Simulation summary

GaTaMo2Te3 in #11 / r2SCAN+rVV10 / net magnetic moment 0.00 μB per atom
AgAlTe2 (silver aluminium telluride) in #122 / HSE06+D3 / net magnetic moment 0.00 μB per atom
Cu12Ga5Al7S24 in P1 / r2SCAN / net magnetic moment 0.00 μB per atom
Pb2V2O7 in C2/m / r2SCAN / net magnetic moment 0.00 μB per atom
TiAg2Al5 in #139 / r2SCAN / net magnetic moment 0.00 μB per atom
LiAgCdSiS4 in #82 / r2SCAN+rVV10 / net magnetic moment 0.00 μB per atom
BiMnSbSeS3 in Cmc21 / r2SCAN+rVV10 / net magnetic moment 0.00 μB per atom
Ti2NbCd2N2 in #160 / r2SCAN / net magnetic moment 0.00 μB per atom
Ni12Si3Sb in #229 / PBEsol / net magnetic moment 0.00 μB per atom
Ba3Hf5O13 in #119 / r2SCAN / net magnetic moment 0.00 μB per atom
Ca2AuAs2 in P-6m2 / r2SCAN (remark: the magnetic order is undecided) / net magnetic moment 0.11 μB per atom
Mo5InB5 in #119 / r2SCAN / net magnetic moment 0.00 μB per atom
Hf6Zn6N in #227 / r2SCAN (remark: the magnetic order is undecided) / net magnetic moment 0.10 μB per atom
CaMgB4 in #65 / r2SCAN / net magnetic moment 0.00 μB per atom
Y23Ir20 in #164 / r2SCAN / net magnetic moment 0.00 μB per atom
Gd2LuTiO5N in Cmc21 / r2SCAN (remark: the magnetic order is undecided) / net magnetic moment 0.00 μB per atom
Pt4Br7F9 in #3 / rev-vdW-DF2 / net magnetic moment 0.00 μB per atom
Zn6SbBrO12 in R-3 / r2SCAN+rVV10 / net magnetic moment 0.00 μB per atom
Yb2NiZnSn2 in #26 / r2SCAN / net magnetic moment 0.00 μB per atom
Pd4Ag3Hg in #38 / r2SCAN / net magnetic moment 0.00 μB per atom
Mg3Cu2 in P4/mbm / r2SCAN / net magnetic moment 0.00 μB per atom
Sc2Mg2Zr2Nb4CuAl9 in #166 / PBEsol / net magnetic moment 0.00 μB per atom
NaOH·H2O in P21/c / r2SCAN+rVV10 / net magnetic moment 0.00 μB per atom
Pd3Se6S2 in #148 / r2SCAN+rVV10 / net magnetic moment 0.00 μB per atom